ordered Ge0.25Si0.75O2 (C2, No. 5), ε_biax = +1% in the (001) plane by rigid-ion Morse (force field) → volume 14.9 Å³/atom
NiPtO4, two-dimensional crystal, under an in-plane biaxial strain of +4% by PBE → ionization potential 7.26 eV
KBiTi2O6 (C2/m, No. 12), cell parameters taken from KBiZr2O6 by r2SCAN+D3(BJ) → hole mass (harmonic mean over directions) 0.724 m_e
Al4Te2SeS (P3m1, No. 156) by HSE06@PBE → calculated band gap 1.47 eV
MgSn (R-3m) by r2SCAN → volume 23.9 Å³/atom
ordered Sn0.25Ge0.75O2 (C2/m, No. 12), ε_biax = +0.5% in the (001) plane by PBE → lattice constant a 9.146 Å, lattice constant b 6.033 Å, lattice constant c 4.558 Å, density 6.135 g/cm³, mean distance to the nearest neighbour 1.929 Å, shortest distance from O to its first shell of neighbours 1.901 Å
SnSiGe2 (P3m1) by LDA → density of states within about 0.2 eV of the Fermi level 0.065 states/eV per atom
TaVNbCN2 (Amm2, No. 38) by PET-OMat-S (machine-learned potential) → volume 11.0 Å³/atom
WMo3S8 (Pmm2), -1% biaxial strain in the (010) plane by PBE+D3(BJ) (remark: doubtful) → electron effective mass 0.66 m_e
TiSnSi2O8 (C2) by r2SCAN (remark: doubtful: the cells may differ in a second way, such as a distortion that only some of them made, so their differences needn't come from the stated change) → volume 18.8 Å³/atom
In3GaTe2Se2, two-dimensional crystal, uniaxially strained in-plane by -2%, normal to a shortest lattice vector by PBEsol → electron effective mass 0.20 m_e
CoPd (Pmm2, No. 25), (010)-layered antiferromagnetic order by PBEsol → magnetic moment 0.05 μB/atom [observed: CoPd (phase not stated): saturation moment per atom 1.16 μB]
Cs2Te3 (Cmc21, No. 36), [100]–[010] shear strain: +2.25% by LAK → calculated band gap 0.92 eV
NbSi3C4 (P3m1) by GFN1-xTB (tight binding) → volume 11.9 Å³/atom
ordered WS0.25Se1.75 (P3m1, No. 156), +3.6% strain along the [1-100] axis, no transverse cell relaxation by PBE → calculated smallest direct gap 0.869 eV
MgS (magnesium sulphide) (P63mc, No. 186) by PW91 → electron effective mass 0.25 m_e
Pb2SbVO6 (Pmm2, No. 25), uniaxial strain ε = -0.5% along [010] by PBEsol → calculated band gap 0.00 eV
CaCdSn (P-62m) by LDA → formation energy -0.59 eV/atom
TaMo2ReS8 (Pmm2), +1% biaxial strain in the (010) plane by PBE+D3(BJ) (remark: doubtful) → electron effective mass 0.67 m_e
Al3AsBi2 (P3m1, No. 156), cell parameters taken from Al3AsSb2 by r2SCAN → mean distance to the nearest neighbour 2.558 Å, mean distance from the Bi site to its 4 nearest neighbours 2.656 Å
La2ScGaO6 (P4/mmm, No. 123) by PBE → density 6.342 g/cm³, mean distance to the nearest neighbour 2.133 Å, lattice constant a 4.020 Å, lattice constant c 7.914 Å, mean distance from the Ga site to its 6 nearest neighbours 1.975 Å
BaSb2O6 (barium antimonate) (P-31m, No. 162), ε_biax = -1.2% in the (11-20) plane by PBEsol → energy relative to the unstrained cell 2.288 meV/atom, mean in-plane stress, positive in tension -1.719 GPa
AgAl2S4 (I4/mmm, No. 139) by PET-OMat-S (machine-learned potential) → volume 21.7 Å³/atom
zinc-blende niobium mononitride by PBE → density 6.565 g/cm³, mean distance to the nearest neighbour 2.063 Å, lattice constant a 4.765 Å, shortest distance from Nb to another atom 2.063 Å [observed: NbN (phase not stated): density 8470 kg/m³]